Simulation summary

Compound	System	Method	Remark	Result
amorphous SiO2 with 4.1 OH/nm²	reaction O-H* + Si2Cl6 → O-Si(SiCl3)Cl2* + HCl at a full inhibitor layer of (dimethylamino)trimethylsilane (bound by SiMe3(NMe2) + H* → SiC3H9* + C2H7N; 2.8 per nm²), simulation cell cross-section 1.45 nm²	HSE06-D3(BJ)//r²SCAN+rVV10	not checked against measurements; one patch of a glass that a learned potential made; the slab has a lower form	E_TS relative to the separated reactants 1.97 eV; transition-state energy relative to the adsorbed state 2.61 eV; transition-state energy difference between the inhibited and uninhibited surfaces (inhibited − uninhibited, each at its best site) 2.02 eV; reaction energy with the products still adsorbed, referenced to the separated reactants 0.66 eV; ΔE_rxn (separated reactants → separated products) 0.90 eV
amorphous Al2O3 with 7.2 OH/nm²	reaction O-H* + HfCp2Me2 → O-Hf(C5H5)Me2* + CpH (HfCp2Me2 = bis(cyclopentadienyl)dimethylhafnium), simulation cell cross-section 1.11 nm²	ωB97M-V//r²SCAN+rVV10	r2SCAN+rVV10 missed its lab check on barriers; a lower path may exist; one patch of a glass that a learned potential made; the slab has a lower form	E_TS relative to the separated reactants -0.08 eV
W (110), bare	reaction MoCl5 → MoCl4* + Cl* at a full inhibitor layer of hexafluoroacetylacetone (enol) (bound by Hhfac → C5HO2F6* + ½ H2; 2.0 per nm²), less one molecule per cell,, simulation cell cross-section 1.48 nm²	r²SCAN+rVV10	not checked against measurements; from a constrained structure, not a true saddle	E_TS relative to the separated reactants -6.23 eV; transition-state energy difference between the inhibited and uninhibited surfaces (inhibited − uninhibited, each at its best site) 0.53 eV
Ru (0001), bare	reaction Ru(EtCp)(dmpd) → C14H19Ru* + H* (by C-H scission; Ru(EtCp)(dmpd) = (2,4-dimethylpentadienyl)(ethylcyclopentadienyl)ruthenium) at a full inhibitor layer of (dimethylamino)trimethylsilane (bound by SiMe3(NMe2) → SiC5H14N* + ½ H2; 1.9 per nm²), simulation cell cross-section 1.57 nm²	rev-vdW-DF2//r²SCAN+rVV10	not checked against measurements; the inhibitors move aside, over an unknown barrier	E_TS relative to the separated reactants 0.67 eV; transition-state energy relative to the adsorbed state 1.28 eV; transition-state energy difference between the inhibited and uninhibited surfaces (inhibited − uninhibited, each at its best site) 1.84 eV; reaction energy with the products still adsorbed, referenced to the separated reactants -0.65 eV
amorphous HfO2 with 6.7 OH/nm²	reaction [C4H10O3P]H* + HfCp(NMe2)3 → [C4H10O3P]Hf(C5H5)(NMe2)2* + HNMe2 (HfCp(NMe2)3 = (cyclopentadienyl)tris(dimethylamido)hafnium) at a full inhibitor layer of butylphosphonic acid (bound by BuPO3H2 + OH* → PC4H10O3* + H2O; 3.3 per nm²), simulation cell cross-section 1.19 nm²	optB88-vdW//r²SCAN+rVV10	not checked against measurements; one patch of a glass that a learned potential made; the top may be a constrained point on the way into the layer	E_TS relative to the separated reactants -0.89 eV
amorphous Si3N4 film surface with NH2 and NH site densities of 4.3 and 4.3 nm⁻², respectively	reaction [C4H10O3Si]H* + RuO4 → [C4H10O3Si]ORuO2(OH)* at a full inhibitor layer of butyltrihydroxysilane (bound by Si(nBu)(OH)3 + NH2* → SiC4H11O3* + NH3; 3.4 per nm²), less one molecule per cell,, simulation cell cross-section 1.16 nm²	HSE06-D3(BJ)//r²SCAN+rVV10	not checked against measurements; its edge-sharing tetrahedra may be unusually reactive; one patch of a glass that a learned potential made; the reference layer relaxed to a lower form; the slab has a lower form	E_TS relative to the separated reactants 0.45 eV; transition-state energy relative to the adsorbed state 1.27 eV; reaction energy with the products still adsorbed, referenced to the separated reactants -1.82 eV